Simulation summary

* CdBeTe2 in Pmc2_1, no. 26: r2SCAN+rVV10 Pugh ratio (K/G) 2.20, longitudinal wave speed cL 3.79 km s⁻¹, transverse sound velocity 2.02 km s⁻¹, Debye sound velocity vD 2.25 km s⁻¹, ΘD 221 K, glass limit of κ_lat 0.47 W m⁻¹ K⁻¹